We ran r2SCAN+rVV10 on r2SCAN geometries on an extra Pt atom in amorphous HfO2 (charge 0, mean over cells' lowest sites) (remark: not checked against measurements; a learned potential made the glass; the glass settled further in some cells) and found that its solution energy (against bulk Pt) is 1.93 eV and its solution energy (against a free Pt atom) is -4.18 eV.

When the point defect Re_Ru in Ru₂Al₃ (space group I4/mmm, tetragonal) (rich limits from the elemental reference phases or the onset of spontaneous vacancy formation, neglecting secondary compound phases) is calculated with RPBE on r2SCAN geometries (remark: not checked against measurements), the solution energy (Ru-rich, Re from bulk Re) is 1.79 eV and the solution energy (Al-rich, Re from bulk Re) is 0.10 eV.

When the point defect Zn_C in ZrC (space group Fm3̄m, cubic) (rich limits from the elemental reference phases or the onset of spontaneous vacancy formation, neglecting secondary compound phases) is calculated with PBEsol on r2SCAN geometries (remark: not checked against measurements), the solution energy (Zr-rich, Zn from bulk Zn) is 2.00 eV and the solution energy (C-rich, Zn from bulk Zn) is 2.96 eV.

When an Au atom inserted into amorphous Al₂O₃ (charge q = +3, EF − E_VBM = Eg/2, mean of the per-cell minimum-energy sites) is calculated with r²SCAN (remark: not checked against measurements; a learned potential made the glass), the solution energy (against bulk Au) is 6.73 eV and the solution energy (against a free Au atom) is 3.30 eV.

When Bi on Al's site in NbAl3 (space group I4/mmm) (the lowest of the inequivalent sites, rich limits set by the pure elements or spontaneous vacancies, ignoring other compounds) is calculated with RPBE on r2SCAN geometries (remark: not checked against measurements), the solution energy (Nb-rich, Bi from bulk Bi) is 1.90 eV and the solution energy (Al-rich, Bi from bulk Bi) is 2.46 eV.

We ran PBEsol on r2SCAN geometries on an Co atom inserted into amorphous GeSe (charge q = +3, EF − E_VBM = Eg/2, mean of the per-cell minimum-energy sites) (remark: not checked against measurements; a learned potential made the glass) and found that its solution energy (against bulk Co) is 0.25 eV and its solution energy (against a free Co atom) is -5.57 eV.

When Fe on W's site in WSi2 (space group I4/mmm) is calculated with RPBE on r2SCAN geometries (remark: not checked against measurements; may not be converged with the cell's size), the solution energy (against bulk Fe and bulk W) is 0.93 eV.

When the point defect Cd_Ti in Ti (space group P6₃/mmc, hexagonal) is calculated with PBEsol on r2SCAN geometries (remark: not checked against measurements), the solution energy (against bulk Cd) is 0.12 eV.

We ran r2SCAN+rVV10 on r2SCAN geometries on an Co atom inserted into amorphous Si₄O₅N₂ (in the 0 charge state, mean over the most stable site of each cell) (remark: not checked against measurements; a learned potential made the glass; charge or spin leaves the guest in some cells) and found that its solution energy (against bulk Co) is 1.75 eV and its solution energy (against a free Co atom) is -3.15 eV.

We ran RPBE on r2SCAN geometries on the point defect La_Mo in MoN (space group Pnma, orthorhombic) (remark: not checked against measurements; the perfect host can distort, which makes this less sure) and found that its solution energy (against bulk La and bulk Mo) is 1.60 eV.

We ran RPBE on r2SCAN geometries on the point defect Sc_Nb in NbB₂ (space group P6/mmm, hexagonal) (remark: not checked against measurements) and found that its solution energy (against bulk Sc and bulk Nb) is -1.24 eV.

We ran optB86b-vdW on r2SCAN geometries on the point defect Sn_Ta in TaN (space group P6̄2m, hexagonal) (lowest-energy inequivalent site, rich limits bounded by the elemental phases or spontaneous vacancy formation, competing compounds not considered) (remark: not checked against measurements; may not be converged with the cell's size) and found that its solution energy (Ta-rich, Sn from bulk Sn) is 3.96 eV and its solution energy (N-rich, Sn from bulk Sn) is 1.28 eV.